Simulation summary

According to r²SCAN, vanadium (V, which isn't a vacancy) on Al's site in wurtzite AlN (P63mc) (net spin 0 μB at charge +2 and 1 μB at charge +1) (remark: such barriers missed their lab check, and real ones can be far lower) has an Eb,p (classical, CC diagram, q = +1 before capture) of 0.08 eV and a Marcus barrier height for hole trapping at the defect with charge +1 of 0.07 eV.
According to r²SCAN, a pair made of P incorporated on the Si sublattice and P incorporated on the Si sublattice in β-silicon nitride (total magnetic moment 0 μB for q = 0 and 1 μB for q = -1) (remark: it has rearranged away from the named sites; one charge is never the lowest (negative U); this method missed its lab check) has an acceptor ionization energy (0/-) of 4.12 eV and a (0/-) level's depth below the conduction band minimum of 0.87 eV.
At the RPBE on r2SCAN geometries level, Y migration by the vacancy mechanism in Ni2Al3 (P-3m1) (on Ni's site, paired with a vacancy of Ni, rich limits set by the pure elements or spontaneous vacancies, ignoring other compounds) (remark: the same calculation in r2SCAN missed its lab check; diffusion in real samples may be far faster) shows an Ea for diffusion, equilibrium cv, Ni-rich of 3.34 eV and an Ea for diffusion, equilibrium cv, Al-rich of 1.86 eV.
According to RPBE//rev-vdW-DF2, the surface reaction MoCl5_ads → MoCl4_ads + Cl_ads on Mo(321) with 7.2 × 10¹⁴ cm⁻² of preadsorbed CO (periodic surface cell of 1.11 square nanometres) (remark: the layer rearranges into a higher form than its reference, and a lower one may exist; it may split as it lands) has an activation energy from the adsorbed reactant of 0.30 eV.
At the r²SCAN level, In incorporated on the Al sublattice in α-alumina (total magnetic moment 1 μB for q = +1 and 0 μB for q = 0) (remark: one charge would lose its carrier to a band; depends on the cell's size; from an extrapolated curve; such values missed their lab check) shows a relaxation energy in charge state +1, from the equilibrium geometry of charge state 0 of 0.44 eV and a Huang–Rhys factor on the q = +1 potential energy surface, starting from the q = 0 structure of 4.6.
According to RPBE on r2SCAN geometries, amorphous Ti42Si8N50 with one Ti atom replaced by P (mean across local environments, one per site) (remark: not checked against measurements; a learned potential made the glass) has a substitutional formation energy referenced to bulk P and bulk Ti of 3.15 eV.
At the r2SCAN+rVV10//rev-vdW-DF2 level, the reaction Ir(CH2CHCHCH2)(Cp)* → Ir(cyclo[CCHCHCHCH])(CH2CHCHCH2)* + H* on Ir(111) precovered with 5.6 CO per nm² (periodic surface cell of 1.61 square nanometres) (remark: the same calculation in rev-vdW-DF2 missed its lab check on clean surfaces' barriers; the barrier may be too low, as DFT didn't follow the whole path; any barrier to entering the layer is left out) shows a saddle-point energy with respect to the gaseous reactant of -1.04 eV.
According to r2SCAN-D4//ωB97X-D3(BJ), gas-phase ligand exchange between MoO2I2 and TiCl4 to form MoO2ClI and TiCl3I (remark: not checked against measurements) has an enthalpy of reaction at 298 K of 9.9 kJ mol⁻¹.
At the BEEF-vdW on rev-vdW-DF2 geometries level, an ordered monolayer of the phosphonic acid C4H11O3P (R-PO(OH)2 → RPO3H* + ½ H2, R = butyl) on clean ZrN(100) surface (3.18 molecules/nm², 1 per cell) (remark: not checked against measurements) shows a ΔE_rxn per molecule (vs uncoated surface + gas, negative if favourable) of -3.79 eV and a WF of the uncoated surface of 2.70 eV.
At the r2SCAN+rVV10 level, a shorted capacitor of polar (Pca21) ZrO2 (001) between Mo(110) electrodes (8 cation planes thick, bcc Mo strained to fit the film, abrupt single-domain model, polarization counted from cubic fluorite, with 1/2 N added for each outermost cation at its top interface, polarized toward the top interface, at the interface that the polarization points toward) (remark: not checked against measurements; the film reconstructed here) shows an areal density of contacts between nitrogen in the film and molybdenum in the electrode of 11.3 per nm², a minimum d(N–Mo) across the interface (film N, electrode Mo) of 2.02 Å, a mean interfacial bond length between film N and electrode Mo of 2.11 Å, an areal density of contacts between oxygen in the film and molybdenum in the electrode of 13.8 per nm², a minimum d(O–Mo) across the interface (film O, electrode Mo) of 2.13 Å and a mean interfacial bond length between film O and electrode Mo of 2.25 Å.
According to r2SCAN+rVV10, a shorted capacitor of wurtzite Al0.67Sc0.33N (0001) between Ta-ended TaN(111) electrodes (8 cation planes thick, ordered alloy with zigzag chains of the rarer cation, rock-salt TaN strained to fit the film, abrupt single-domain model, polarized from bottom to top, with one N moved from the film's outermost layer into the electrode at the top interface, one per 55 Å², neutral cell) (remark: not checked against measurements; the electrode is strained by up to 5.4%; an electrode reconstructed; the defect may be spread over several sites) has a N transfer energy from the film into the electrode of 1.93 eV, a defect-induced change in total Bader electron population of the bottom electrode's host atoms of -0.47, a number of electrons donated by the defect to the top electrode's own atoms (Bader analysis) of 0.13, a Bader charge of the shifted N atom of -1.62 e and a depth of the moved N inside the electrode, from its first metal plane of 2.22 Å.
At the r2SCAN-D4//ωB97X-D3(BJ) level, the reactant-complex minimum on the gas-phase potential energy surface for the protolysis Ga(CH3)3 + (CH3)2NNH2 → Ga(CH3N(CH3)NH)(CH3)2 + CH4 (S = 0) (remark: not checked against measurements) shows a ΔH(298 K) relative to separated reactants of -87.3 kJ mol⁻¹.
According to HSE, C on O's site near the interface of amorphous Al2O3 on amorphous InGaZnO4 (6.3 Å into the amorphous InGaZnO4 from interface 2) (remark: one site in one model; one charge is only metastable; the glass itself may hold the carrier; includes a wider rearrangement of the stack; a lower state of another sort isn't counted; an unsure charge correction; this method missed its lab check) has a thermodynamic charge-state transition energy (+6/+4) measured from the valence band top of amorphous InGaZnO4 of 3.58 eV.
At the harmonic transition-state theory on optB88-vdW//rev-vdW-DF2 level, the reaction Al(CH3)3* → Al(CH3)2* + CH3* on Al-terminated Al3Ti(110) precovered with 3.6 CH3CH(CH3)O per nm² (1.4 nm² cell) (remark: the same calculation in rev-vdW-DF2 missed its lab check on clean surfaces' barriers; the saddle has no imaginary mode on a rigid slab; the layer rearranges into a higher form than its reference, and a lower one may exist) shows a log10 γ (reaction probability per gas-phase collision with the surface, no blocking by the layer, 300 °C) of -7.9.
According to BEEF-vdW on rev-vdW-DF2 geometries, an ordered monolayer of the carboxylic acid C8H8O2 (R-COOH → RCOO* + ½ H2, R = benzyl) on clean NiAl(110) surface (3.46 molecules/nm², 2 per cell) (remark: this kind of calculation missed its lab check; such changes were mostly too negative) has a work function shift relative to the uncoated surface of -1.35 eV.
According to r2SCAN + transition-state theory, the F_O defect in a-In-Ga-Zn-O with a cation ratio of In:Ga:Zn = 4:2:3 (per-site values, averaged) (remark: a learned potential made the glass; not checked against measurements; a lower hop is often missed; one hop doesn't show how mobile it is) has a log₁₀ of the minimum-barrier F site-to-site hop rate (per s), charge +1, at 100 °C of -8.6, a log₁₀ of the minimum-barrier F site-to-site hop rate (per s), charge +1, at 250 °C of -2.4 and a log₁₀ of the minimum-barrier F site-to-site hop rate (per s), charge +1, at 400 °C of 1.1.